DFT results

Compound  Space group  Method  Volume [Å^3/atom]
hexagonal HoPd2Pb  P63/mmc, no. 194  r2SCAN meta-GGA  20.7